Q: What does PBEsol on HSE06 geometries give for Ca on Al's site next to Ge on Al's site in alpha-Al2O3 (space group R-3c) (charge -1, spin 1/2, about C3 symmetry, nucleus: Al with 6 O at 1.82 to 1.99 Å, 2.83 Å from the atom with the most spin, mean of 3 alike) (remark: this charge is never the stable one)?
A: The quadrupole coupling constant CQ(²⁷Al) is 3.44 MHz and the atomic spin population (Voronoi partitioning) is 0.000 electrons.

Q: What does DD-PBE0 on HSE06 geometries give for a Zr-for-Al substitution in w-AlN (charge -1, spin 1, about C3v symmetry, nucleus: Al with 4 N at 1.85 to 1.92 Å, 3.35 Å from the atom with the most spin, mean of 3 alike)?
A: The quadrupole coupling constant CQ(²⁷Al) is -4.80 MHz and the atomic spin population (Voronoi partitioning) is 0.013 electrons.

Q: What does DD-PBE0 on HSE06 geometries give for a pair made of an Y-for-Hf substitution and an Al-for-Hf substitution in ZrHfO4 (space group Pc) (polar orthorhombic phase, Hf and Zr in alternate (001) planes, charge -1, spin 1/2, about C1 symmetry, nucleus: Al with 6 O at 1.90 to 2.01 Å, part of the defect, 1.9 Å from the atom with the most spin) (remark: this charge is never the stable one)?
A: The quadrupole coupling constant CQ(²⁷Al) is -4.13 MHz and the atomic spin population (Voronoi partitioning) is -0.010 electrons.

Task: estimate the PBEsol on HSE06 geometries result for Al on La's site next to N on O's site in hexagonal La2O3 (space group P-3m1) (charge +2, spin 1/2, on the O site with 4 La at a mean 2.39 Å, about C1 symmetry, nucleus: Al with 3 O at 1.78 Å and 1 N at 1.94 Å, part of the defect, 1.94 Å from the atom with the most spin).
Answer: quadrupole coupling constant CQ(²⁷Al) -8.95 MHz and atomic spin population (Voronoi partitioning) 0.007 electrons